Simulation summary

DFT-r2SCAN run on Tl3Sc2SbS6 (C2/m) finished: calculated band gap = 0.91 eV
r2SCAN+rVV10 run on Ca2HgSb (Amm2) finished: calculated band gap = 0.00 eV
DFT-HSE06 run on I6 K1 Rb2 Sc1 (Fm-3m, #225) finished: calculated band gap = 3.52 eV
r2SCAN+rVV10 run on Br4 I2 Te1 Tl2 (I4/m, #87) finished: calculated band gap = 1.92 eV
DFT-HSE06 run on Ba3 O6 Rh1 Sr1 (R-3c, #167) finished: calculated band gap = 1.43 eV
r2SCAN+U run on Ni1 O6 Pb1 Te1 (P-31c, #163) finished: calculated band gap = 1.27 eV
r2SCAN+rVV10 run on C32H34N2O2S2 (P-1, #2) finished: calculated band gap = 0.66 eV
DFT-r2SCAN run on N3 P1 Sm1 (C2/c, #15) (remark: 4f levels left out) finished: calculated band gap = 1.36 eV